Computed values

crystal & symmetry & system & method & remark & result \\
\hline
single Rh impurity atom in low-density glassy SiO$_2$ & - & total charge +1, E$_F$ halfway between the band edges, sample mean over cells with the metal at each cell's lowest-energy site & r2SCAN+rVV10 on r2SCAN geometries & not checked against measurements; the glass is a bond-switching model & solution energy (against bulk Rh) 3.71 eV; solution energy (against a free Rh atom) -2.07 eV \\
beta-gallium sesquioxide & - & Rh replacing Ga (Rh$_\text{Ga}$), charge +1, spin 1/2, on the Ga site with 6 O at a mean 2.00 Å, about Cs symmetry, nucleus: O with 2 Ga at 1.88 Å and 1 Rh at 1.93 Å, 1.93 Å from the atom with the most spin & HSE06 & - & net p spin on the atom (in its PAW sphere) 0.129 electrons \\
(10-10) face of beta-Si$_3$N$_4$ carrying 4.5 NH$_2$ sites and 4.5 NH sites per nm² & - & band of the scissor of NH2 bonded to Si (4 modes per cell) at the reacting site before the step N-H* + Hf(NMe2)4 → N-Hf(NMe2)3* + HNMe2, cell covering 1.3 square nanometres & rev-vdW-DF2 & such values missed their lab check in r2SCAN+rVV10 & harmonic wavenumber (intensity-weighted mean) 1540 cm-1 \\
cubic Pt (platinum) & No. 225 & open [11-2] step on the (111) surface, no reconstruction, monolayer-high & RPBE on rescaled PBEsol geometries & the same calculation in r2SCAN+rVV10 missed its lab check & ratio of step energies (this one's per length to that of the B step (close-packed, with a triangular microfacet)) 1.76; step formation energy per length (extrapolated to an isolated step from terraces 5.5 to 13.8 Å wide) 90.5 meV/Å \\
polar orthorhombic (Pca21) ZrO$_2$ with Al on 12.5% of the cation sites and compensating vacancies on 3.12% of the O sites, with the dopants filling adjacent cation planes in turn, normal to the polar phase's b axis & - & polarization flipped uniformly in a stress-free Zr$_{28}$Al$_4$O$_{62}$ cell, Pbcm route with oxygen moving to the other side of the cation planes & r2SCAN & not checked against measurements; the polar phase is strongly distorted; includes an atom's hop to another site & switching barrier 169.6 meV per formula unit; energy of the reversed state relative to the start, with the dopants left in place 15.8 meV per formula unit; spontaneous polarization (half the charge switched along c) 80.1 μC/cm² \\
wurtzite gallium mononitride & No. 186 & F in an interstitial position adjacent to Mg replacing Ga (F$_\text{i}$–Mg$_\text{Ga}$), charge 0, Cs symmetry, local vibrational mode: the 4th highest of 6, shared by the defect's F and Mg, in a phonon gap & r2SCAN & its lab check passed, but had no case like this & harmonic wavenumber 483 cm-1; harmonic wavenumber (²⁶Mg in place of ²⁴Mg at the defect's Mg) 475 cm-1; harmonic wavenumber (¹⁵N in place of ¹⁴N at an N 1.50 Å from the defect's F) 477 cm-1 \\
orthorhombic ZrSi$_2$ (zirconium disilicide) & No. 63 & Cd in solid solution, chemical potentials bounded by the elemental phases or spontaneous vacancy formation, competing compounds not considered & PBEsol on r2SCAN geometries & the same calculation in r2SCAN missed its lab check & equilibrium activation energy of diffusion by Si vacancies, from its most stable site (Zr-rich) 1.31 eV; equilibrium activation energy of diffusion by Si vacancies, from its most stable site (Si-rich) 2.45 eV \\
reaction Ni(CH2CHCH2)(Cp)* → Ni(CH2CCH2)(Cp)* + H* on Ni-terminated δ-Ni2Si(100) (axes b < a < c) precovered with 1.9 CH2CHCH2 per nm² & - & 1.05 nm² of surface per periodic cell & r2SCAN+rVV10//rev-vdW-DF2 & the same calculation in rev-vdW-DF2 missed its lab check on clean surfaces' barriers; the layer rearranges into a higher form than its reference, and a lower one may exist; close to its periodic image, so may depend on the cell's size; DFT didn't follow the whole path & energy of the transition state relative to the gas-phase reactant -1.07 eV \\
a parallel bilayer of MoSi2N4 sliding from AbBcBbA BcCaCcB to AbBcBbA CaAbAaC stacking & - & at +4% biaxial strain, sites lettered from the bottom, anions in capitals & rev-vdW-DF2 & not checked against measurements & lattice constant (fixed at the lone layer's with this strain) 3.020 Å; change in the electrostatic potential step (vacuum above minus below) -423.0 mV; switchable 2D polarization (half the magnitude of the change in the vertical dipole per area) 1.873 pC/m; peak interlayer shear stress 578 MPa; 2D elastic constant C11 of one layer 414.4 N/m; 2D elastic constant C12 of one layer 89.1 N/m \\
diamond cubic elemental silicon & No. 227 & Co in an interstitial position adjacent to a substitutional Sn atom (Co$_\text{i}$–Sn$_\text{Si}$), charge +1, spin 1, about C2v symmetry, nucleus: Si with 4 Si at 2.36 to 2.39 Å and 1 Co at 2.70 Å, 2.7 Å from the atom with the most spin & PBEsol on HSE06 geometries & the isotropic part lacks core polarization & isotropic ²⁹Si hyperfine coupling a -4.61 MHz; axial ²⁹Si hyperfine coupling b (A∥ = a + 2b) 1.01 MHz \\
gaseous MoO(Me-amd) & - & name: (N,N'-dimethylacetamidinato)oxomolybdenum & G0W0@ωB97X-D3(BJ)//ωB97X-D3(BJ) & not checked against measurements & binding energy of occupied level 25 (counted from the highest, with levels of like energy grouped) 26.3 eV; binding energy of occupied level 26 (counted from the highest, with levels of like energy grouped) 27.1 eV; binding energy of occupied level 27 (counted from the highest, with levels of like energy grouped) 29.7 eV \\
one Br atom on free-standing graphene with a divacancy whose 4 rim atoms each carry one H & - & - & r2SCAN+rVV10 & barely checked against measurements & binding energy (at its deepest site, against the free atom, positive if bound) 1.01 eV; energy relative to ½ Br2 (at its deepest site) 0.15 eV; energy relative to an adatom on the pristine sheet (at its deepest site) -0.26 eV \\
tetragonal HfSiO$_4$ (hafnium(IV) silicate) & No. 141 & Hf vacancy adjacent to Ti replacing Hf (V$_\text{Hf}$–Ti$_\text{Hf}$), charge -1, spin 1/2, about C1 symmetry, nucleus: O with 1 Si at 1.63 Å and 2 Hf at 2.11 to 2.33 Å, 2.69 Å from the atom with the most spin & HSE06 & this charge is never the stable one & principal ¹⁷O hyperfine value (smallest in size) -1.19 MHz; principal ¹⁷O hyperfine value (middle in size) -1.34 MHz; principal ¹⁷O hyperfine value (largest in size) -22.6 MHz; core-polarization part of the isotropic ¹⁷O hyperfine coupling 5.63 MHz \\
P* on Al-terminated NiAl(100) (* = surface-bound atom) & - & - & rev-vdW-DF2 & - & shortest bond from adsorbate P to surface Al 2.48 Å \\
amorphous mixed oxide of indium, gallium and zinc in the atomic proportions 1:2:1 & - & O atom (of a hydroxyl; neighbours Zn at 1.93 Å (which has 6 O), Zn at 2.02 Å (5 O); H at 0.967 Å; 0.97 Å from the defect) at interstitial H (charge -1; as a hydroxyl; nearest metals Zn at 2.3 Å, Zn at 2.4 Å, Zn at 2.6 Å, Ga at 2.8 Å and Ga at 3.5 Å) & r2SCAN & not checked against measurements; a learned potential made the glass; metals trap two of the electrons, and in HSE06 such forms are almost never as stable as charge +1; includes a lasting rearrangement of the glass; without the cell's charged background, about 0.2 eV higher per unit of positive charge; with the core hole its sign may differ & initial-state O 1s binding-energy shift (relative to its element's mean in the defect-free film) 0.05 eV; initial-state O 1s binding-energy shift (relative to the same atom without the defect) -0.53 eV \\
Ru & P63/mmc & ordered alloy with Pt on 1 of 16 Ru sites, neutral Ru15Pt cell of symmetry P-6m2, in tension along [0001], other stresses relaxed & r2SCAN & - & true tensile stress (at 12.5% tensile strain) 37.7 GPa; true tensile stress (at 15% tensile strain) 37.5 GPa \\